Computed values

Crystal; Theory; W-O distance (new bond in the first product) [Å]; W-O Mayer bond order (new bond in the first product); Hirshfeld charge on the W in the first product [e]; H-F distance (new bond in the second product) [Å]; H-F Mayer bond order (new bond in the second product)
reaction WOF4 + CH3C(O)OH → WO(CH3C(O)O)F3 + HF in the gas phase; ωB97X-D3(BJ); 2.02; 1.10; 0.92; 0.93; 0.97